{"formula": "chlorine on Al sites in the RuAl(110) / N-terminated TiN(111) coincidence interface", "case": "site of lowest segregation energy, one solute atom per 1.64 nm², near-coincidence match of 13:21 surface cells, in-plane rotation 11.3°, misfit accommodated by straining TiN 1.7% and -1.2%", "xc": "r²SCAN", "remark": "an idealized interface, with no sites tried inside the TiN", "nearest Ru neighbor distance of the Cl solute [angstrom]": 2.23, "nearest N neighbor distance of the Cl solute [angstrom]": 2.49, "nearest Al neighbor distance of the Cl solute [angstrom]": 2.66, "QTAIM charge of the Cl solute [e]": -0.53, "V_Vor(Cl solute) [Å3]": 12.3}
{"formula": "Cl substituting for Al at the coincidence interface of RuAl(110) with Ti(0001)", "case": "most stable site, one solute atom per 1.26 nm², matched at 10:18 surface cells, rotated by 5.3°, Ti strained by -2.2% and -4.2%", "xc": "r²SCAN", "remark": "an idealized interface, with no sites tried inside the Ti", "nearest Ru neighbor distance of the Cl solute [angstrom]": 2.33, "nearest Ti neighbor distance of the Cl solute [angstrom]": 2.33, "nearest Al neighbor distance of the Cl solute [angstrom]": 3.12, "Hirshfeld magnetic moment on the Cl solute atom [μB]": 0.00, "V_Vor(Cl solute) [Å3]": 14.4}